First-principles data

## PbSi5C6 [P31m]
RPBE results
remark: doubtful
electron effective mass m*: 0.80 m_e

## ordered Ba<sub>0.5</sub>Sr<sub>0.5</sub>O [R-3m], -3% biaxial strain in the (0001) plane
PBE results
electron effective mass m*: 0.50 m_e

## BN [Fmm2], +2.4% uniaxial strain along [100], other dimensions held
LDA (VWN) results
electron effective mass m*: 0.48 m_e

## Cu3BiS3 [P212121]
r2SCAN results
remark: doubtful
electron effective mass m*: 0.67 m_e

## WMo3S6Se2 [Cm], +3% biaxial strain in the (100) plane
r²SCAN+D3(BJ) results
electron effective mass m*: 0.59 m_e

## Eu<sub>2</sub>SrP<sub>2</sub>O<sub>8</sub> [R-3m]
PBEsol results
electron effective mass m*: 1.35 m_e

## TiO<sub>2</sub> [P6<sub>2</sub>22]
PBE results
electron effective mass m*: 1.19 m_e
measured: TiO2 (anatase, I41/amd): electron mass = 1 m_e (single crystal)

## ordered Mg<sub>0.4</sub>Hg<sub>0.6</sub>O [Imm2]
r2SCAN results
electron effective mass m*: 0.31 m_e

## PbSi<sub>4</sub>C<sub>5</sub> [R3m], -3.6% biaxial strain in the (0001) plane
GFN1-xTB (tight binding) results
electron effective mass m*: 0.74 m_e

## LiInO2 [I41/amd]
r²SCAN+rVV10 results
electron effective mass m*: 0.31 m_e

## ordered Sn<sub>0.25</sub>Si<sub>0.25</sub>Ge<sub>0.5</sub>O<sub>2</sub> [C2/c]
RPBE results
electron effective mass m*: 0.28 m_e

## TiSi<sub>4</sub>C<sub>5</sub> [R3m], at 2 GPa
r2SCAN results
electron effective mass m*: 1.01 m_e

## Li2VSbO6 [P4/m]
PBE results
electron effective mass m*: 0.38 m_e

## ordered Si<sub>0.5</sub>Ge<sub>0.5</sub> [C2/m]
GFN1-xTB (tight binding) results
electron effective mass m*: 0.32 m_e

## ordered HfPtS<sub>3.5</sub>Se<sub>0.5</sub> [Cm]
GLLB-SC results
electron effective mass m*: 0.42 m_e

## α-Cs<sub>3</sub>Sb<sub>2</sub>Cl<sub>9</sub> [P321], at 6 GPa
revPBE+D3(BJ) results
electron effective mass m*: 0.38 m_e

## TiSi<sub>2</sub>O<sub>6</sub> [C222], -2.25% biaxial strain in the (100) plane
PBEsol results
electron effective mass m*: 2.74 m_e

## Cs<sub>2</sub>Ga<sub>2</sub>SO<sub>3</sub> [R-3m]
LDA results
electron effective mass m*: 0.23 m_e

## Li<sub>2</sub>BiSbO<sub>6</sub> [R3]
PW91 results
electron effective mass m*: 0.46 m_e

## ordered Sc<sub>0.5</sub>In<sub>0.25</sub>Al<sub>0.25</sub>N [Pmmm], at 10 GPa
PBE results
electron effective mass m*: 0.27 m_e

## SiO<sub>2</sub> [Cc], -3% uniaxial strain along [100]
PBEsol results
electron effective mass m*: 0.55 m_e
measured: SiO2 (amorphous): electron mass = 0.5 m_e (film, tunnelling effective mass, thermally grown thin oxide, Fowler-Nordheim tunnelling)

## ordered Al<sub>0.75</sub>Ga<sub>0.25</sub>P [P-43m], +1.6% biaxial strain in the (111) plane
PBE results
remark: doubtful
electron effective mass m*: 0.44 m_e

## ordered Hf<sub>0.5</sub>Zr<sub>0.25</sub>Ti<sub>0.25</sub>O<sub>2</sub> [P-42m], -1.5% biaxial strain in the (001) plane
PBE results
electron effective mass m*: 2.16 m_e

## GaYN<sub>2</sub> [P3m1]
PBE results
electron effective mass m*: 0.18 m_e

## Sc<sub>2</sub>Ge<sub>2</sub>S<sub>5</sub> [P-3m1]
GLLB-SC results
electron effective mass m*: 0.41 m_e

## Ga<sub>6</sub>NP<sub>5</sub> [C222], +1.2% biaxial strain in the (001) plane
PBE results
electron effective mass m*: 0.09 m_e

## Ga<sub>2</sub>B<sub>2</sub>N<sub>3</sub>As [Pmm2]
PBE results
electron effective mass m*: 0.54 m_e

## BaTiSe<sub>2</sub>H<sub>2</sub> [Pmm2]
PBE results
electron effective mass m*: 0.68 m_e

## ZrSiO<sub>4</sub> [Imm2], on the lattice of GeSiO4
PBE results
electron effective mass m*: 0.71 m_e

## MoSSe [P6<sub>3</sub>mc]
PBE results
electron effective mass m*: 0.54 m_e

## LiBiO<sub>3</sub> [R-3]
revPBE results
electron effective mass m*: 0.35 m_e

## ordered In<sub>0.5</sub>Ga<sub>0.5</sub>AlO<sub>3</sub> [R3], +1.2% uniaxial strain along [0001]
PBEsol results
electron effective mass m*: 0.30 m_e